Simulation summary

* tetragonal Cu2MgHfTe4 (space group P-42m): r2SCAN+rVV10 ρ 5.95 g cm⁻³, formation energy with respect to competing phases 78 meV atom⁻¹, cohesive energy 3.94 eV atom⁻¹
* Be8Ge8BiP15 (space group P1): DFT (r2SCAN) ρ 3.82 g cm⁻³, formation energy with respect to competing phases 40 meV atom⁻¹, cohesive energy 3.86 eV atom⁻¹
* orthorhombic RbVO3 (rubidium metavanadate) (space group Pbcm): DFT (r2SCAN) ρ 3.56 g cm⁻³, formation energy with respect to competing phases -20 meV atom⁻¹, cohesive energy 5.33 eV atom⁻¹
* orthorhombic Lu2Te3 (lutetium sesquitelluride) (space group Fddd): r2SCAN+D4 ρ 7.42 g cm⁻³, formation energy with respect to competing phases -140 meV atom⁻¹; vs experiment: density = 7.8 g/cm³
* orthorhombic ZnF2·H2O (space group Cmcm): DFT (r2SCAN) ρ 3.82 g cm⁻³, formation energy with respect to competing phases 34 meV atom⁻¹, cohesive energy 3.58 eV atom⁻¹
* monoclinic CdBeSe2 (space group Cc): r2SCAN+rVV10 ρ 5.29 g cm⁻³, formation energy with respect to competing phases 21 meV atom⁻¹, cohesive energy 3.47 eV atom⁻¹
* orthorhombic CdAl2Te4 (space group Pmn21): r2SCAN+rVV10 ρ 4.99 g cm⁻³, formation energy with respect to competing phases 12 meV atom⁻¹, cohesive energy 3.21 eV atom⁻¹; vs experiment: CdAl2Te4 (defect chalcopyrite, I-4): density = 5.1 g/cm³ (structure uncertain)
* trigonal In11Si12AsSe36 (space group P321): HSE06+D3 ρ 5.31 g cm⁻³
* trigonal Ta2PdC (space group P-3m1): DFT (r2SCAN) ρ 13.98 g cm⁻³, formation energy with respect to competing phases 93 meV atom⁻¹, cohesive energy 7.44 eV atom⁻¹, total density of states (TDOS) at EF 0.56 per eV per atom
* tetragonal Cu5ZnSe4 (space group P-4): DFT (r2SCAN) ρ 6.56 g cm⁻³, formation energy with respect to competing phases 61 meV atom⁻¹, cohesive energy 3.36 eV atom⁻¹, total density of states (TDOS) at EF 0.62 per eV per atom
* orthorhombic NiAsSe (space group Pmn21): r2SCAN+rVV10 ρ 6.96 g cm⁻³, formation energy with respect to competing phases -19 meV atom⁻¹, cohesive energy 3.90 eV atom⁻¹, total density of states (TDOS) at EF 0.60 per eV per atom; vs experiment: NiAsSe (jolliffeite, Pa-3): density = 7.1 g/cm³
* trigonal K2Ba5Pt4Zn4C12 (space group P-3m1): r2SCAN+rVV10 ρ 6.04 g cm⁻³, formation energy with respect to competing phases 15 meV atom⁻¹, cohesive energy 5.43 eV atom⁻¹, total density of states (TDOS) at EF 0.29 per eV per atom
* orthorhombic Rb3BO3 (rubidium orthoborate) (space group Cmcm): DFT (r2SCAN) ρ 3.33 g cm⁻³, cohesive energy 4.46 eV atom⁻¹
* monoclinic NbMoO4 (space group P21): r2SCAN+rVV10 ρ 6.17 g cm⁻³, formation energy with respect to competing phases 31 meV atom⁻¹, cohesive energy 6.52 eV atom⁻¹
* trigonal Mg3Hf6N8 (space group P-3m1): DFT (r2SCAN) ρ 10.19 g cm⁻³, formation energy with respect to competing phases 78 meV atom⁻¹, cohesive energy 6.44 eV atom⁻¹, total density of states (TDOS) at EF 0.24 per eV per atom
* monoclinic GdAs23Te12Se24 (space group Cm): r2SCAN+D3 ρ 5.65 g cm⁻³, formation energy with respect to competing phases 23 meV atom⁻¹
* trigonal Ti2SnO6 (space group P-31m): DFT (PBEsol) ρ 5.34 g cm⁻³, formation energy with respect to competing phases 43 meV atom⁻¹
* tetragonal ThHfN2Te (space group I-4m2): DFT (r2SCAN) ρ 9.11 g cm⁻³, formation energy with respect to competing phases 40 meV atom⁻¹, cohesive energy 6.67 eV atom⁻¹
* orthorhombic AcNb3O9 (space group Pna21): DFT (r2SCAN) ρ 6.64 g cm⁻³, formation energy with respect to competing phases -11 meV atom⁻¹, cohesive energy 6.87 eV atom⁻¹
* tetragonal LiSr2Nd6Al3O16 (space group P4/mmm): DFT (r2SCAN) ρ 6.69 g cm⁻³, formation energy with respect to competing phases 31 meV atom⁻¹
* Cu16O7N (space group I-43m): DFT (r2SCAN) ρ 6.23 g cm⁻³, formation energy with respect to competing phases 73 meV atom⁻¹, cohesive energy 4.00 eV atom⁻¹, total density of states (TDOS) at EF 0.39 per eV per atom
* trigonal Ta7V12WS38 (space group P3): DFT (r2SCAN) ρ 4.83 g cm⁻³, formation energy with respect to competing phases 47 meV atom⁻¹, cohesive energy 5.10 eV atom⁻¹, total density of states (TDOS) at EF 0.20 per eV per atom
* rhombohedral Ca3GeSe3S (space group R3m): r2SCAN+rVV10 ρ 3.87 g cm⁻³, formation energy with respect to competing phases 26 meV atom⁻¹, cohesive energy 4.56 eV atom⁻¹
* hexagonal ScAlZr2N2 (space group P63/mmc): DFT (r2SCAN) ρ 5.31 g cm⁻³, formation energy with respect to competing phases 87 meV atom⁻¹, cohesive energy 6.26 eV atom⁻¹, total density of states (TDOS) at EF 0.45 per eV per atom